Calculated properties

hydrogen-passivated silicon (001) 2×1 surface with one buried P atom just under the reaction site, reaction SiCl2(g) + H* → SiHCl2* (insertion in a surface bond) at a surface Si atom, slab model with a 2.36 nm² lateral cell / r²SCAN+rVV10 / zero-point correction to the adsorption energy before reaction: 0.01 eV
InGaZnO₄ (amorphous, quench rate = 3 K/ps), O atom (bonded to 1 In, 1 Ga and 2 Zn at 1.92 to 2.17 Å), sample 1, generated by quenching, no defect introduced / HSE06 on r²SCAN geometries (remark: such values missed their lab check; a learned potential made the glass) / quadrupole coupling C_Q of ¹⁷O: 1.97 MHz
amorphous HfO₂ with 6.7 OH/nm², MoO2Cl2 adsorbed on a full inhibitor layer of aniline (bound by aniline + OH* → C6H6N* + H2O; 4.2 per nm²), less one molecule per cell,, 1.19 nm² of surface per supercell / rev-vdW-DF2//r²SCAN+rVV10 (remark: not checked against measurements; includes a rearrangement of the surface; one patch of a glass that a learned potential made; the adsorbed precursor has a lower state, perhaps behind a barrier) / molecular adsorption energy (negative if bound): -0.87 eV
clean Si(001)-2x1, Ge top layer, reaction PH3(g) → PH2* + H* (dissociative adsorption) at the two atoms of one dimer (bare Ge and bare Ge), slab model with a 2.36 nm² lateral cell / RPBE//r²SCAN+rVV10 (remark: not checked against measurements) / adsorption energy before reaction (negative if bound): -0.43 eV / reaction energy (from the separated reactants to the product): -0.88 eV
thermal ALD of Mo on Mo(110) in ABC cycles (A = MoHCp(CO)3, B = O₂, C = CH₃OH), doses: 10 Pa for 2 s then 100 Pa for 10 s then 100 Pa for 10 s, with 5 s purges / a mean-field microkinetic model on RPBE//rev-vdW-DF2 (worse than guessing on published processes) (remark: this model missed its lab check; the model has no sink for the precursor's carbon, so any that stays limits growth; no sign that the precursor is stable; saturation is unsure, as dense layers rebuild the surface; the window has gaps; near this end, growth that counts as self-limited may still rise with the dose) / highest temperature of the ALD window (scanned from 50 to 400 °C): 400 °C
wurtzite GaN (P63mc), Cr on Ga's site, charge +1, spin 1, about C3v symmetry, nucleus: Ga with 4 N at 1.94 to 1.95 Å, 5.52 Å from the atom with the most spin, mean of 3 alike / PBEsol on HSE06 geometries / net spin on the atom (in its Voronoi cell): 0.000 electrons
pristine W(110), bis(tert-butylimido)bis(dimethylamido)molybdenum adsorbed on a full inhibitor layer of acetylacetone (enol) (bound by Hacac → C5H7O2* + ½ H2; 2.7 per nm²), at a gas pressure of 10 Pa, in a 1.48 nm² simulation cell / transition-state theory on optB88-vdW//r²SCAN+rVV10 (remark: not checked against measurements; with estimated vibrations) / log10 of the equilibrium fractional coverage by the intact molecule, ignoring reactions (250 °C): -6.3
gas-phase reaction SiCl4(AsH3) → SiCl4 + AsH3 / PBE0-D3(BJ) (remark: not checked against measurements; a ligand is only loosely held) / bond dissociation enthalpy at 298 K: 4.3 kJ/mol / reaction entropy at 298 K and 1 bar: 86 J/(mol K)
unpassivated silicon (100) in the p(2×2) tilted-dimer structure, surface Si atom (bonded to 3 Si, and to Nb of the adsorbate; 0.3 Å below the adsorbate-free surface's top heavy atom; one of 2 alike) beside reacted NbCl5 (split into Cl2Nb (on Si) and 3 × Cl (on Si)), adsorbate coverage of 0.85 per nm² / HSE06 ΔSCF on r²SCAN+rVV10 geometries (remark: its lab check passed, but had no case like this; other products may be lower) / core-level Si 2p3/2 binding energy (from the vacuum level of the adsorbate-free surface, calibrated to one measured line): 103.94 eV / core-level Si 2p3/2 binding-energy shift (relative to the substrate's own line): -0.35 eV
TaRhSi (No. 62), r2SCAN-relaxed structure, b < a < c / PBEsol / mean Fermi velocity: 3.13 ×10⁵ m/s
an extra Mo atom in organosilicate glass (SiCOH) with CH2 as a quarter of its bridges, mean over cells' lowest sites / PBEsol on r²SCAN geometries (remark: not checked against measurements; the glass is a bond-switching model; this method may prefer other sites) / transition level above valence band (+1/0): 2.33 eV
clean rutile SnO₂(110), O atom (in ClMoO2; bonded to Mo, and to Sn of the surface) of the adsorbed product of the step MoO2Cl2 → MoO2Cl* + Cl*, adsorbate coverage of 0.78 per nm² / HSE06 ΔSCF on r²SCAN+rVV10 geometries (remark: not checked against measurements; the product may have lower forms; less sure, as electrons probably drifted into a level that the hole pulls down) / core-level O 1s binding-energy shift (relative to O bonded to Mo in gaseous MoO2Cl2): -1.13 eV